DFT results

compound  case  theory  remark  result
bilayer of WSSe (Se-W-S from the bottom) on MoSSe (S-Mo-Se from the bottom) in AbA CbC stacking  bottom-up stacking notation, uppercase anions, strained into a commensurate 1×1 cell  rev-vdW-DF2  not checked against measurements; sensitive to the choice of valence shells  energy relative to AbA BaB stacking 29.79 meV per unit cell; interlayer spacing between the facing atomic planes 3.351 Å
Pt(CH2)(CH3) on the silicon-terminated PtSi(011) surface, Miller index referred to axes b < a < c  -  rev-vdW-DF2  this method missed its lab check  formation energy (against Pt(s), CH4(g) and H2(g)) 1.41 eV
coherently strained Zn film on bare TaC(100)  -  r2SCAN+rVV10  -  biaxial misfit strain (positive if stretched) (against bcc (100) at the same volume per atom) 3.2 %
sandwich of non-crystalline ZrO2 between TiN(001) slabs (oxygen content raised by 5.2 atoms per nm²)  N atom (bonded to 6 Ti at 2.10 to 2.12 Å; 4.3 Å into the electrode from the electrode's outer plane) in a stack  PBEsol ΔSCF on r2SCAN geometries  atoms' shifts narrowly missed their lab check; one small model of the interface  core-level N 1s binding energy (from the Fermi level, calibrated to one measured line) 397.49 eV; core-level N 1s binding-energy shift (relative to the mean line inside the electrode) 0.00 eV; initial-state part of the N 1s shift (relative to the mean line inside the electrode) 0.00 eV; final-state (screening) part of the N 1s shift (relative to the mean line inside the electrode) 0.00 eV
monoclinic hafnia  vacancy–zirconium complex (VO–ZrHf), charge +2, on the O site with 3 Hf at 2.04 to 2.14 Å, atom: Zr with 6 O at 2.03 to 2.21 Å, part of the defect  r2SCAN ΔSCF  such values missed their lab check, which had only other elements; less sure, as charge may have moved towards the hole  core-level Zr 3d binding-energy shift (relative to Zr on Hf's site at charge 0) 0.60 eV; final-state (screening) part of the Zr 3d shift (relative to Zr on Hf's site at charge 0) 0.00 eV
dangling bond on a Ga atom back-bonded to two Sb and one O, near the interface between Al2O3 and GaSb(001) terminated by Ga  0.2 Å into the GaSb from interface 1, the upper cation-terminated (001) face of GaSb against Al2O3, total charge 0, reaction: Ga• + H2 → Ga-H + H  r2SCAN + harmonic transition-state theory  one path at one site in one model; the released atom ends up bonded, not free; only H's modes are counted; no tunnelling; not checked against measurements  kinetic isotope effect on the forward rate, hydrogen over deuterium (at 125 °C) 3.9; kinetic isotope effect on the forward rate, hydrogen over deuterium (at 400 °C) 2.7
aqueous-phase [Ga(H2NSO3)(H2O)5]2+  octahedral, singlet, ligand bound by 1 sulfuryl O; ligand, in any protonation state: sulfamate  ωB97M-V/SMD//B3LYP-D4 with no outer waters  -  intrinsic atomic orbital charge on Ga 1.39 e; intrinsic atomic orbital charge on the H2NSO3 ligand -0.54 e; mean intrinsic atomic orbital charge per water ligand 0.23 e; intrinsic atomic orbital charge on the most positive H 0.458 e
Gd-doped tetragonal (P42/nmc) HfO2 with Gd on 6.25% of cation sites and compensating vacancies on 1.56% of O sites  ε_xx = ε_yy = +2% referred to the polar phase's (111) plane, this phase's own lowest-energy orientation, one SQS realization, Hf30Gd2O63  r2SCAN+rVV10  this method missed its lab check; the tetragonal cell is distorted, and is tetragonal only on average  mean static permittivity (at fixed strain) 27.1; static permittivity normal to the film (at fixed strain, with its fourfold axis at about 55° to the film's normal) 24.0; lowest principal static permittivity (at fixed strain) 19.4; middle principal static permittivity (at fixed strain) 27.8; highest principal static permittivity (at fixed strain) 34.0
one Li atom on free-standing monolayer 1H-MoS2 with one S vacancy in the top face, under 4% biaxial tensile strain  in its adsorbed configuration, reached from the upper face  r2SCAN+rVV10  -  Bader charge of Li 0.91 e; Hirshfeld moment of Li 0.02 μB; net spin moment 1 μB; shortest Li-S distance 2.55 Å; shortest Li-Mo distance 2.98 Å
gas-phase dissociative electron attachment e⁻ + SiH3(SiMe3) → SiH3⁻ + SiMe3  -  B2GP-PLYP-D3(BJ)//ωB97X-D3(BJ)  not checked against measurements  thermochemical threshold energy at 0 K 2.06 eV
dissociation of adsorbed AlH(CH3)I into Al(CH3)I* and H* on Al-terminated Al3Ti(110)  -  rev-vdW-DF2  -  Al-H distance in the transition state (breaking bond) 3.06 Å; magnitude of the transition state's imaginary frequency (rigid slab) 443 cm-1; net Bader charge on the adsorbate in the transition state -1.20 e; zero-point correction to the forward barrier -0.06 eV
Si0.5Ge0.5(100)-(2×1), with one H on each dimer atom, after adsorbing 0.8 O per nm²  removal of one surface atom as SiH(g), 1.23 nm² cell  r2SCAN+rVV10  not checked against measurements; a rebuilt layer, which a real surface needn't reach; an upper bound; one random arrangement of the alloy  removal energy (at the easiest site found, with any ligands taken from the surface) 5.65 eV
amorphous SiO2 surface bearing 4.1 OH groups per nm²  reaction O-H* + Ru(PhEt)(Et-chd) → O-Ru(PhEt)(Et-chd·H)* (Ru(PhEt)(Et-chd) = (1-ethyl-1,4-cyclohexadiene)(ethylbenzene)ruthenium) at a full inhibitor layer of trimethoxy(propyl)silane (bound by Si(nPr)(OMe)3 + H* → SiC5H13O2* + CH4O; 2.8 per nm²), lateral cell area 1.45 nm², under 10 Pa of gas  transition-state theory on r2SCAN+rVV10  not checked against measurements; a structure isn't fully relaxed; crowded by its periodic images; from a constrained structure, not a true saddle; one patch of a glass that a learned potential made; the final products' energy is unknown; the slab has a lower form; with estimated vibrations  log10 of the net rate per site in s⁻¹, ignoring competing reactions (150 °C) -68.2; log10 of the net rate per site in s⁻¹, ignoring competing reactions (250 °C) -55.6; log10 of the net rate per site in s⁻¹, ignoring competing reactions (350 °C) -47.0
gaseous ReOCl2  name: dichlorooxorhenium  ωB97M-V//ωB97X-D3(BJ)  not checked against measurements; a ground state's spin is unsure  adiabatic ionization energy 9.18 eV
amorphous Al2O3 with 7.2 OH per nm², carrying the product of MoCl5 → MoCl4* + Cl* (with one of the surface's O pulled off it and onto the Mo in the product's settled form, so that the unit has no bond to the surface)  H2 adsorbed, supercell area of 1.11 nm²  rev-vdW-DF2//r2SCAN+rVV10  not checked against measurements; one patch of a glass that a learned potential made; the precursor's own reaction is doubtful; the slab has a lower form  molecular adsorption energy (negative if bound) -0.06 eV
near-interface O vacancy in Si4O5N2/Si(001)  0.3 Å into the amorphous Si4O5N2 from interface 1, total charge 0, reaction: Si-Si + HF → Si-F + H-Si  r2SCAN + transition-state theory with a kT/h prefactor  one path at one site in one model; not checked against measurements  log10 of the zero-point-corrected reverse rate per second (at 125 °C) -20.0; log10 of the zero-point-corrected reverse rate per second (at 400 °C) -6.3
NH3 adsorbed on Si-terminated Mo5Si3(110)  -  RPBE//rev-vdW-DF2  the same calculation in rev-vdW-DF2 missed its lab check  adsorption energy (negative if bound) -0.44 eV
dissociative electron attachment to gas-phase AlS yielding S⁻ and Al  -  CCSD(T)//ωB97X-D3(BJ)  not checked against measurements  thermochemical threshold energy at 0 K 2.08 eV
step in which adsorbed MoO2I2 and adsorbed Si react to give adsorbed MoO2I and adsorbed SiI on Mo(321)  -  rev-vdW-DF2  this method missed its lab check; no saddle, and the path may rise further; the top lies below the separated reactants or products  energy of the proposed path's top above the separately adsorbed reactants 1.43 eV
4H-SiC(0001) with each outermost Si atom capped by a single OH  reaction O-H* + MoCl5 → O-MoCl4* + HCl, supercell area of 0.98 nm²  optB88-vdW//r2SCAN+rVV10  r2SCAN+rVV10 missed its lab check on barriers; a higher saddle may lie on the way; on the hexagonally stacked one of this polytype's two terraces  activation barrier (from the adsorbed state) 0.76 eV; transition-state energy (relative to the separated reactants) 0.17 eV
gas-phase ion-pair formation e⁻ + BMeI → BMe⁺ + I⁻ + e⁻  -  B2GP-PLYP-D3(BJ)//ωB97X-D3(BJ)  not checked against measurements  thermochemical threshold energy at 0 K 8.23 eV
Ca-substituted Pbca HfO2 (antipolar orthorhombic), Ca/(all cations) = 3.12%, compensating O vacancy site fraction = 1.56%  ε_xx = ε_yy = +1% referred to the polar phase's (111) plane, this phase's own lowest-energy orientation, one SQS realization, Hf31CaO63  HSE06 on r2SCAN+rVV10 geometries  not checked against measurements  energy relative to the polar Pca21 film -8.3 meV per formula unit
sinoite (disilicon dinitride oxide)  vacancy–aluminum complex (VO–AlSi), charge 0, spin 1/2, about C1 symmetry, nucleus: N with 2 Si at 1.69 to 1.70 Å and 1 Al at 1.80 Å, 3.88 Å from the atom with the most spin  DD-PBE0 on HSE06 geometries  this charge is never the stable one  isotropic ¹⁴N hyperfine coupling a 9.12 MHz; axial ¹⁴N hyperfine coupling b (A∥ = a + 2b) 1.42 MHz; quadrupole coupling eQVzz/h of ¹⁴N -1.79 MHz; net spin on the atom (in its Voronoi cell) 0.027 electrons
outward N diffusion at NiSi(111) (Ni/Si termination)  axes b < a < c, the most weakly bound atom of an adsorbed layer of 5.2 N atoms/nm² (4 per cell), with the others left on the surface, from its most stable site 2.15 to 4.3 Å deep to that up to 2.15 Å deep  RPBE + harmonic transition-state theory on rescaled rev-vdW-DF2 geometries and vibrations  not checked against measurements; the layer reconstructs the surface, and other reconstructions may be lower  log10 of the rate constant in s⁻¹ (200 °C) 4.2; log10 of the rate constant in s⁻¹ (300 °C) 5.8; log10 of the rate constant in s⁻¹ (400 °C) 6.8
gas-phase ion-pair formation e⁻ + Si(CH2SiMe3)F3 → SiF3⁻ + CH2SiMe3⁺ (rearranged) + e⁻  -  PBE0-D3(BJ)//ωB97X-D3(BJ)  not checked against measurements  thermochemical threshold energy at 0 K 8.38 eV
3C-SiC (F-43m) with Ge on 1.56% of the C sites (7.6×10²⁰ cm⁻³)  periodic array of neutral dopants, at the undoped r2SCAN lattice, no spin-orbit coupling  TASK on r2SCAN geometries  not checked against measurements; the valence band edge is ill-defined  shift on doping of the lowest level into which the valence band edge splits -0.172 eV; spectral weight of the lowest level into which the valence band edge splits 66 %; shift on doping of the second-lowest level into which the valence band edge splits 0.516 eV; spectral weight of the second-lowest level into which the valence band edge splits 31 %
amorphous InGaZnO4 with a low mass density of 5.53 g cm⁻³  Zn atom (bonded to 4 O; 2.48 Å from the defect) at an O vacancy (charge +2; the missing O was bonded to 1 Ga and 2 Zn; nearest metals Zn at 2.2 Å, Ga at 2.3 Å, Zn at 2.5 Å, Zn at 3.1 Å and Ga at 3.7 Å)  DFT (r2SCAN)  such values missed their lab check; a learned potential made the glass  quadrupole coupling C_Q of ⁶⁷Zn -23.8 MHz; field-gradient asymmetry η 0.56
gaseous AlCl2(OSiH3)  name: dichloro(siloxo)aluminium  ωB97M-V//ωB97X-D3(BJ)  -  change in the cation's energy on relaxing from the neutral's geometry -0.60 eV
Ir(111) with adsorbed CH3F  -  r2SCAN+rVV10//rev-vdW-DF2  the same calculation in rev-vdW-DF2 missed its lab check on binding energies  harmonic free energy of adsorption at 10 Pa (200 °C) 0.65 eV; harmonic free energy of adsorption at 10 Pa (300 °C) 0.84 eV; harmonic free energy of adsorption at 10 Pa (400 °C) 1.03 eV
ZrCl4 on clean W(110)  associative (non-dissociative) adsorption at 0.88 nm⁻²  r2SCAN+rVV10  this method missed its lab check; partly dissociated, with a bond stretched by over 18%  adsorption energy (negative if bound) -3.44 eV
m-ZrO2(-111) surface hydroxylated with 4.5 bridge-bonded OH per nm²  reaction O-H* + O-Zr(NEtMe)3* → (O)2Zr(NEtMe)2* + HNEtMe (later ligand exchange; following O-H* + Zr(NEtMe)4 → O-Zr(NEtMe)3* + HNEtMe; the grafted Zr is bonded to two O of the surface), surface supercell of 1.33 nm²  transition-state theory on RPBE//r2SCAN+rVV10  r2SCAN+rVV10 missed its lab check on barriers; the products lie above the transition state  log10 of the rate constant of crossing the barrier in s⁻¹ (100 °C) 6.6; log10 of the rate constant of crossing the barrier in s⁻¹ (200 °C) 8.0; log10 of the rate constant of crossing the barrier in s⁻¹ (300 °C) 8.9; log10 of the rate constant of crossing the barrier in s⁻¹ (400 °C) 9.6
silicon-I  cobalt in an interstitial position (Co_i)  r2SCAN with HSE06 band edges  a lower state may be missing; such peaks were too low in GaN  emission peak if radiative (hole capture at charge 0) 0.70 eV